Relaxed structures from a DFT study of interstitial O near the interface of amorphous Al2O3 on bixbyite In2O3(001)

They can include metastable forms and reference structures, such as a clean host or a free molecule. Learned potentials proposed many of the starting structures, and made any amorphous part.

A periodic cell (Al44In48O138), relaxed in r2SCAN:
230
Lattice="10.1571 0 0 0 10.1571 0 0 0 26.5713" pbc="T T T"
O 2.199 4.504 0.065
O 3.941 9.336 0.263
In 0.282 4.923 1.012
In 2.638 7.746 1.012
In 0.254 9.838 1.088
In 8.011 2.734 1.19
In 2.802 2.783 1.172
In 5.373 5.435 1.248
In 5.257 0.491 1.316
In 7.724 7.747 1.259
O 9.359 1.262 2.063
O 1.253 6.427 2.116
O 6.362 9.084 2.128
O 4.309 3.975 2.17
O 4.043 6.77 2.314
O 1.764 9.162 2.405
O 3.685 1.315 2.527
O 6.554 1.74 2.546
O 8.867 4.184 2.465
O 6.827 6.308 2.499
O 9.152 8.693 2.493
O 1.447 3.651 2.561
In 2.729 5.235 3.339
In 7.87 0.149 3.366
In 10.07 2.714 3.697
In 5.548 7.747 3.703
In 0.534 7.752 3.693
In 4.984 2.665 3.772
In 2.704 0.158 4.02
In 7.855 5.223 4.066
O 1.412 1.732 4.823
O 6.51 3.673 4.814
O 9.144 6.819 4.803
O 4.033 8.726 4.76
O 8.81 1.299 4.859
O 3.721 4.13 4.884
O 1.775 6.353 4.878
O 6.826 9.196 4.851
O 6.373 6.435 5.229
O 1.29 9.122 5.215
O 4.149 1.341 5.269
O 9.275 4.039 5.257
In 0.198 0.507 6.238
In 2.74 2.713 6.245
In 7.83 2.708 6.245
In 5.272 4.91 6.248
In 0.202 5.592 6.247
In 2.715 7.784 6.238
In 7.798 7.787 6.226
In 5.27 9.976 6.226
O 6.379 1.376 7.187
O 1.318 4.056 7.224
O 4.146 6.448 7.207
O 9.226 9.129 7.187
O 1.759 1.293 7.587
O 6.844 4.136 7.565
O 8.775 6.366 7.563
O 6.452 8.759 7.633
O 3.682 9.223 7.555
O 9.159 1.739 7.652
O 4.07 3.677 7.677
O 1.383 6.827 7.664
In 7.793 0.176 8.409
In 2.728 5.252 8.452
In 0.536 2.719 8.775
In 5.611 2.714 8.782
In 4.902 7.807 8.76
In 9.988 7.797 8.77
In 2.713 0.183 9.114
In 7.805 5.26 9.101
O 6.45 6.836 9.843
O 9.154 3.683 9.886
O 1.358 8.779 9.901
O 6.83 1.293 9.951
O 4.046 1.762 9.954
O 1.751 4.147 10.018
O 3.671 6.393 9.987
O 8.752 9.228 9.951
O 6.395 4.075 10.325
O 9.228 6.454 10.349
O 4.116 9.167 10.33
O 1.281 1.384 10.373
In 5.23 0.546 11.313
In 7.824 2.728 11.28
In 0.177 4.904 11.315
In 5.282 5.626 11.286
In 2.702 7.838 11.3
In 7.754 7.804 11.277
In 0.14 10.015 11.302
In 2.697 2.702 11.364
O 4.159 4.065 12.223
O 6.303 9.147 12.234
O 9.217 1.393 12.395
O 1.263 6.449 12.36
O 6.455 1.822 12.632
O 6.826 6.382 12.615
O 8.8 4.138 12.662
O 4.044 6.91 12.701
O 9.106 8.786 12.66
O 1.686 9.204 12.677
O 1.421 3.68 12.828
O 3.63 1.341 12.877
In 7.702 0.151 13.417
In 2.775 5.316 13.415
In 4.955 2.779 13.812
In 0.402 7.753 13.799
In 10.011 2.754 13.928
In 5.522 7.801 13.909
In 7.903 5.336 14.159
In 2.543 0.097 14.273
O 4.063 4.485 14.896
O 8.94 6.997 14.912
O 6.964 9.018 14.884
O 6.717 3.611 15.021
O 4.138 9.095 15.018
O 1.056 1.424 15.12
O 8.67 1.143 15.213
O 5.774 1.319 15.204
O 2.08 6.288 15.264
O 6.192 6.262 15.273
O 9.342 4.155 15.388
O 1.097 8.914 15.467
Al 7.251 2.052 15.763
Al 7.931 8.06 15.928
Al 4.745 0.22 16.067
Al 10.096 0.176 16.103
Al 5.845 4.758 16.088
O 3.33 1.232 16.35
Al 3.067 5.002 16.318
O 1.64 3.909 16.441
Al 1.668 7.381 16.649
Al 0.071 4.797 16.744
Al 1.868 2.107 16.761
O 9.081 9.046 16.917
O 4.593 4.104 17.184
O 7.355 4.886 17.314
O 0.154 6.515 17.267
O 6.978 7.663 17.366
O 7.298 2.096 17.538
O 5.588 9.99 17.535
O 0.56 1.095 17.551
O 3.002 6.275 17.602
O 1.378 8.56 18.019
O 9.729 3.967 18.346
Al 7.349 6.291 18.343
Al 9.779 8.083 18.326
Al 7.941 3.548 18.352
O 2.359 2.785 18.532
Al 5.802 8.443 18.479
Al 4.083 3.203 18.576
Al 6.513 0.861 18.68
O 4.129 8.225 18.991
O 5.858 6.485 19.238
Al 0.672 0.674 19.273
Al 3.749 6.406 19.29
Al 2.507 8.725 19.328
O 4.978 1.837 19.388
Al 1.008 3.554 19.437
O 8.668 6.902 19.416
O 6.771 9.419 19.579
O 9.675 9.476 19.629
O 6.861 3.944 19.687
O 4.126 4.56 19.701
O 2.368 0.259 19.788
O 7.672 1.44 20.02
O 2.135 7.212 20.146
O 0.216 2.144 20.206
O 1.715 4.673 20.6
Al 5.811 5.257 20.589
Al 8.171 9.833 20.644
Al 3.874 0.979 20.746
Al 6.419 2.54 20.843
O 4.309 6.305 21.208
Al 8.391 6.755 21.214
Al 3.527 4.191 21.44
O 3.028 2.395 21.52
Al 1.463 6.24 21.467
Al 9.205 2.256 21.586
O 5.506 1.161 21.689
O 5.347 3.874 21.753
O 7.087 5.724 21.783
O 7.83 8.364 21.781
O 3.677 9.453 21.758
O 9.878 6.094 21.942
O 9.063 0.528 22.038
O 7.706 3.009 22.008
Al 3.898 7.698 22.172
O 0.078 3.345 22.612
O 2.256 7.288 22.737
O 1.418 0.89 22.929
Al 1.792 2.775 22.855
Al 6.749 4.13 23.037
O 2.664 4.491 22.975
Al 2.876 10.115 23.176
Al 6.965 8.29 23.343
Al 10.083 0.036 23.389
Al 5.692 1.103 23.416
Al 9.752 4.934 23.376
O 5.214 7.768 23.454
O 0.011 8.527 23.931
O 6.88 9.988 24
O 4.086 0.846 24.096
O 6.237 2.625 24.073
O 8.14 4.712 24.113
O 5.436 5.117 24.231
O 0.751 5.758 24.468
O 7.834 7.27 24.461
Al 1.667 7.594 24.483
O 1.722 2.969 24.622
O 2.523 9.205 24.591
O 9.474 1.031 24.781
Al 2.375 4.766 24.849
Al 4.83 6.729 24.871
O 4.534 4.303 25.132
O 3.123 6.583 25.175
Al 7.899 0.393 25.381
Al 9.369 7.757 25.398
Al 7.462 5.668 25.497
Al 0.513 2.157 25.58
Al 3.25 0.363 25.719
Al 5.691 2.874 25.727
O 5.994 6.708 26.218
O 0.88 7.961 26.243
O 8.556 9.168 26.306
O 6.888 1.429 26.365
O 4.307 1.899 26.429
O 1.645 1.058 26.495
O 9.68 3.237 26.502
O 6.734 4.155 26.567
O 8.808 6.333 26.562

A periodic cell (Al88In96O277, charge -1, net moment 1 μB), relaxed in HSE06:
461
Lattice="10.1571 10.1571 0 -10.1571 10.1571 0 0 0 26.5713" pbc="T T T"
O -0.599 3.215 0.006
O -3.727 3.976 0.178
O -3.777 14.085 0.244
O 1.9 4.449 0.277
O 1.937 14.672 0.271
O -6.3 9.482 0.376
O 3.841 9.479 0.393
In -7.491 7.778 0.956
In 2.643 7.764 0.964
In -2.306 2.677 1.127
In 0.053 4.947 1.093
In -2.568 7.751 1.149
In 7.595 7.759 1.136
In 0.194 9.83 1.079
In -2.299 12.837 1.127
In 0.062 15.123 1.065
In 0.202 20 1.079
In 5.278 10.723 1.248
In 2.695 12.946 1.239
In 2.687 2.774 1.266
In -4.822 5.425 1.261
In 5.356 5.415 1.308
In -4.879 10.726 1.264
O -0.858 1.239 2.117
O -3.864 9.085 2.145
O 6.304 9.091 2.136
O -0.861 11.395 2.105
O 1.168 16.586 2.146
O 1.173 6.415 2.159
O 4.176 14.2 2.246
O -6.17 6.788 2.332
O -5.995 14.194 2.267
O 3.995 6.785 2.352
O -8.459 9.168 2.426
O 1.692 9.164 2.439
O -1.437 4.125 2.494
O -3.383 6.334 2.531
O -1.106 8.66 2.489
O -1.425 14.293 2.483
O -3.359 16.506 2.545
O -1.097 18.818 2.477
O -6.507 11.49 2.571
O 3.652 11.5 2.561
O 6.483 11.879 2.634
O 1.357 3.621 2.714
O -3.673 11.873 2.651
O 1.362 13.783 2.688
In 2.635 5.239 3.331
In -2.346 10.274 3.336
In 7.813 10.275 3.33
In 2.633 15.398 3.314
In -0.197 2.667 3.696
In -4.651 7.757 3.672
In 0.466 7.758 3.657
In 5.509 7.763 3.672
In -0.189 12.829 3.682
In 0.466 17.916 3.652
In -5.255 12.832 3.777
In 4.9 12.835 3.766
In -7.507 10.306 4.005
In 2.653 10.31 3.996
In -2.379 5.222 4.066
In -2.369 15.382 4.068
O -1.062 6.802 4.811
O -6.161 8.722 4.764
O 3.998 8.727 4.766
O 1.338 11.856 4.841
O -3.724 13.838 4.832
O 6.428 13.833 4.832
O -1.057 16.964 4.814
O 1.336 1.694 4.85
O 3.648 4.135 4.931
O 1.717 6.358 4.891
O -3.379 9.184 4.864
O 6.779 9.187 4.86
O -1.42 11.429 4.872
O 8.731 11.425 4.878
O 3.645 14.294 4.916
O 1.72 16.514 4.881
O -3.848 6.435 5.24
O 6.312 6.437 5.245
O -8.915 9.105 5.217
O 1.244 9.109 5.221
O -0.967 4.032 5.269
O -6.069 11.488 5.292
O 4.089 11.491 5.286
O -0.959 14.189 5.262
In 0.145 0.493 6.23
In -2.391 2.694 6.235
In 2.678 2.703 6.237
In 0.148 5.584 6.228
In -7.493 7.773 6.218
In -2.412 7.778 6.215
In 2.663 7.778 6.221
In 7.745 7.778 6.215
In -4.936 9.964 6.214
In 5.219 9.966 6.212
In 0.147 10.653 6.227
In -2.387 12.852 6.231
In 2.677 12.861 6.229
In -4.945 15.057 6.247
In 5.208 15.054 6.242
In 0.151 15.742 6.225
O 1.262 4.049 7.211
O -6.068 6.438 7.2
O 4.088 6.44 7.202
O -0.985 9.121 7.177
O -3.821 11.517 7.184
O 6.333 11.517 7.186
O 1.263 14.207 7.209
O -0.985 19.276 7.178
O -6.521 9.201 7.546
O 3.636 9.204 7.548
O -1.046 1.726 7.644
O -3.368 4.125 7.56
O -1.432 6.365 7.557
O -3.755 8.753 7.627
O 6.401 8.755 7.625
O -8.448 11.439 7.592
O 1.71 11.441 7.589
O -1.044 11.885 7.641
O -3.364 14.281 7.56
O -1.43 16.52 7.557
O 1.329 16.971 7.646
O 1.328 6.815 7.651
O -6.136 13.824 7.684
O 4.019 13.822 7.677
In 2.677 5.246 8.437
In -2.408 10.326 8.403
In 7.746 10.325 8.404
In 2.677 15.401 8.436
In 0.494 2.704 8.766
In -5.301 7.794 8.752
In -0.213 7.789 8.761
In 4.856 7.795 8.752
In -4.587 12.864 8.778
In 0.495 12.862 8.766
In 5.567 12.864 8.778
In -0.212 17.943 8.76
In -2.392 5.249 9.092
In -7.481 10.324 9.109
In 2.674 10.325 9.108
In -2.39 15.405 9.093
O -3.747 6.827 9.834
O 6.411 6.827 9.831
O -1.044 3.67 9.865
O 1.325 8.764 9.886
O -1.435 9.217 9.928
O 8.721 9.215 9.927
O -3.366 11.449 9.937
O 6.788 11.448 9.938
O -6.141 11.889 9.929
O 4.015 11.89 9.93
O -1.042 13.826 9.868
O 1.326 18.918 9.883
O 1.706 4.131 9.979
O 3.63 6.391 9.962
O 1.707 14.288 9.98
O 3.63 16.547 9.96
O -3.789 4.07 10.299
O -0.968 6.439 10.326
O -6.072 9.157 10.314
O 4.083 9.158 10.313
O -3.788 14.228 10.301
O -0.965 16.595 10.327
O 1.254 1.368 10.354
O 1.252 11.525 10.355
In -2.377 2.719 11.278
In 2.682 2.691 11.343
In 0.138 4.887 11.298
In -4.909 5.612 11.278
In 5.247 5.614 11.278
In -7.475 7.825 11.3
In -2.434 7.801 11.274
In 2.681 7.828 11.301
In 7.722 7.798 11.272
In 0.119 10.004 11.302
In -4.962 10.695 11.324
In 5.192 10.694 11.324
In 2.682 12.845 11.345
In -2.375 12.877 11.28
In 0.14 15.043 11.303
In 0.119 20.161 11.296
O -3.865 9.148 12.223
O 6.291 9.145 12.219
O -6.023 14.204 12.161
O 4.136 14.2 12.158
O 1.234 6.436 12.344
O -0.985 1.377 12.364
O -0.985 11.534 12.371
O 1.237 16.59 12.353
O -1.406 4.127 12.627
O -3.355 6.375 12.596
O -1.062 8.779 12.626
O -8.473 9.199 12.642
O -3.739 11.978 12.629
O 6.42 11.972 12.632
O -1.403 14.283 12.632
O -3.357 16.53 12.594
O -1.062 18.936 12.621
O 1.354 3.66 12.736
O -6.122 6.878 12.675
O 4.03 6.881 12.678
O 1.684 9.199 12.651
O 1.357 13.813 12.741
O -6.528 11.471 12.834
O 3.626 11.464 12.837
In 2.735 5.278 13.38
In -2.484 10.294 13.431
In 7.676 10.292 13.423
In 2.746 15.428 13.381
In 0.392 7.757 13.788
In 0.387 17.918 13.784
In -0.164 2.736 13.904
In -4.633 7.742 13.929
In 5.519 7.749 13.928
In -5.235 12.892 13.86
In -0.16 12.889 13.911
In 4.925 12.879 13.862
In -2.282 5.315 14.143
In -2.283 15.472 14.143
In -7.583 10.219 14.269
In 2.569 10.218 14.284
O 3.815 4.243 14.799
O 3.825 14.38 14.798
O -1.243 17.147 14.848
O -1.237 6.989 14.852
O -3.164 8.951 14.871
O 6.989 8.958 14.866
O 1.069 1.42 15.045
O -5.976 9.052 14.976
O 4.175 9.051 14.989
O -3.426 3.565 15.081
O 1.064 11.571 15.063
O -3.433 13.731 15.085
O -4.042 6.13 15.239
O 6.117 6.143 15.237
O 2.16 6.292 15.243
O -1.476 11.284 15.194
O 8.684 11.284 15.186
O -4.34 11.403 15.2
O 5.804 11.396 15.216
O 2.21 16.439 15.241
O -0.804 4.175 15.312
O -0.807 14.324 15.32
O 1.102 8.914 15.413
O 1.119 19.074 15.399
Al -2.895 12.164 15.792
Al 7.259 12.153 15.788
Al -2.143 8.073 15.947
Al 8.001 8.074 15.942
Al 0.002 0.176 16.064
Al -5.364 10.295 16.079
Al -0.01 10.332 16.084
Al 4.783 10.289 16.105
O -6.805 11.32 16.216
O 3.339 11.31 16.242
Al -4.106 4.731 16.256
Al 3.065 4.931 16.278
Al -4.118 14.902 16.253
Al 3.084 15.067 16.279
O 1.605 3.873 16.398
O 1.614 14.023 16.394
Al 1.936 2.099 16.692
Al 0.056 4.774 16.709
Al 1.687 7.289 16.674
Al 1.924 12.247 16.717
Al 0.072 14.924 16.706
Al 1.728 17.427 16.661
O -1.007 9.06 16.915
O -0.994 19.211 16.888
O 4.65 14.238 17.111
O -5.519 14.251 17.103
O 0.159 16.656 17.148
O 0.12 6.503 17.183
O -2.68 4.873 17.393
O -3.087 7.601 17.35
O 7.059 7.616 17.352
O -2.688 15.043 17.388
O 0.667 1.081 17.492
O 0.63 11.248 17.515
O 2.857 6.118 17.634
O -4.57 9.907 17.58
O 5.57 9.902 17.61
O -2.837 12.225 17.559
O 7.316 12.217 17.55
O 2.888 16.26 17.636
O 1.479 8.516 17.995
O 1.515 18.646 17.984
O -0.383 3.94 18.302
O -0.376 14.102 18.304
Al -0.246 18.293 18.312
O 2.469 2.779 18.443
Al -2.147 3.464 18.423
Al -2.558 6.321 18.4
Al -0.269 8.139 18.36
O 2.465 12.946 18.45
Al -2.145 13.644 18.411
Al -2.565 16.492 18.391
Al -4.286 8.304 18.573
Al 5.866 8.306 18.621
Al -5.969 13.375 18.561
Al 4.189 13.357 18.563
Al -3.639 10.983 18.725
Al 6.532 10.976 18.727
O -5.997 8.001 18.969
O 4.146 7.996 19.005
Al -9.34 10.899 19.233
Al 1.119 3.605 19.333
Al -7.542 8.716 19.343
Al 0.76 10.873 19.255
Al 3.326 6.217 19.413
O -3.94 6.597 19.394
O 6.229 6.612 19.409
O -1.251 6.962 19.44
Al 2.6 8.725 19.359
O -5.135 11.98 19.375
O 5.034 11.982 19.389
Al 1.113 13.746 19.35
Al 3.395 16.388 19.393
O -1.203 17.091 19.379
O -0.333 19.717 19.531
O 4.318 4.579 19.641
O -3.325 9.416 19.593
O 6.91 9.417 19.576
O -0.411 9.547 19.595
O -3.214 3.918 19.721
O -7.662 10.43 19.748
O 2.456 10.447 19.708
O -3.207 14.07 19.719
O 4.31 14.728 19.65
O 7.759 11.636 20.024
O 0.328 2.211 20.134
O -2.435 11.608 20.058
O 1.907 4.882 20.238
O 2.032 7.327 20.238
O 0.299 12.359 20.157
O 1.921 15.021 20.257
O 2.124 17.479 20.286
Al -4.207 5.317 20.594
Al 8.365 9.842 20.598
Al -4.197 15.506 20.61
Al -1.906 9.841 20.658
Al -6.215 11.206 20.778
Al 3.905 11.155 20.808
Al 6.479 12.723 20.911
Al -3.658 12.753 20.925
O 4.155 6.215 21.233
O -5.864 6.282 21.201
Al -1.581 6.789 21.249
Al -1.485 16.913 21.188
Al 3.687 4.309 21.418
Al 3.683 14.387 21.402
Al -0.897 2.3 21.519
O 3.084 12.64 21.509
O -7.043 12.672 21.504
Al 1.69 6.214 21.635
Al -0.896 12.427 21.563
Al 1.716 16.314 21.641
O -2.847 5.69 21.732
O 8.319 8.403 21.724
O -4.621 11.419 21.743
O 5.521 11.395 21.731
O -2.765 15.829 21.686
O -2.253 8.379 21.794
O -6.4 9.518 21.783
O 3.605 9.555 21.757
O -4.69 14.145 21.791
O 5.446 14.114 21.783
O -0.095 6.125 21.982
O -0.966 10.697 22.021
O 9.238 10.745 21.979
O -0.039 16.234 21.975
O -2.405 2.954 22.099
O 5.813 8.098 22.133
O -2.399 13.109 22.132
Al -6.151 7.737 22.193
Al 4.077 7.752 22.248
O 0.147 3.403 22.471
O 0.148 13.541 22.511
O 2.47 4.688 22.702
O 2.516 14.832 22.698
Al 1.83 2.893 22.806
O 2.361 7.414 22.833
Al 1.828 13.016 22.828
O 2.424 17.515 22.862
O -8.624 11.159 22.96
O 1.491 11.154 23.004
Al -3.222 4.234 23.082
Al 7.169 8.426 23.124
Al -3.216 14.443 23.08
Al 2.911 10.121 23.243
Al -7.189 10.181 23.215
Al -3.206 8.314 23.337
Al 0.033 0.121 23.384
Al -0.187 4.966 23.377
Al 0.006 10.25 23.427
Al -0.179 15.12 23.394
O -4.92 7.739 23.485
Al 5.73 11.323 23.47
Al -4.411 11.388 23.485
O 4.721 7.784 23.933
O 6.994 10.078 23.925
O 0.088 8.587 23.981
O -3.251 10.045 23.975
O 0.154 18.78 23.97
O -6.021 11.097 24.147
O -4.049 15.627 24.142
O -1.718 4.691 24.151
O -4.03 5.383 24.181
O 4.124 11.022 24.152
O -4 12.928 24.193
O 6.14 12.881 24.163
O -1.726 14.911 24.15
O -2.214 7.402 24.445
O -2.192 17.65 24.388
Al 1.751 7.697 24.523
Al 1.777 17.876 24.536
O 1.627 3.179 24.593
O 0.83 5.894 24.567
O 1.64 13.333 24.609
O 0.874 16.048 24.555
O -7.619 9.357 24.659
O 2.423 9.37 24.717
O -0.647 1.081 24.775
O -0.677 11.219 24.81
Al -5.322 6.352 24.898
Al 4.774 6.325 24.974
Al 2.294 4.884 25.186
Al -2.653 5.824 25.234
Al 2.325 15.036 25.16
Al -2.67 16.098 25.17
O 4.092 4.581 25.331
O 4.106 14.747 25.321
Al -0.713 7.793 25.415
Al -2.243 10.509 25.388
Al 7.945 10.534 25.365
Al -0.69 17.993 25.39
O 3.144 16.975 25.459
Al 0.468 2.276 25.586
O 3.024 6.748 25.573
Al 0.463 12.422 25.587
Al -4.916 13.41 25.613
Al 5.257 13.417 25.581
Al -6.929 10.635 25.766
Al 3.218 10.62 25.771
O -4.136 6.718 26.299
O 6.043 6.687 26.333
O -1.582 9.149 26.33
O 8.633 9.187 26.326
O 0.895 18.256 26.335
O 0.826 8.109 26.391
O 4.205 12.16 26.445
O -1.381 6.342 26.549
O -8.577 11.335 26.543
O -3.228 11.315 26.537
O 6.94 11.313 26.522
O -5.967 12.152 26.46
O -1.369 16.556 26.5
O 1.58 11.356 26.561
O -0.591 13.392 26.565
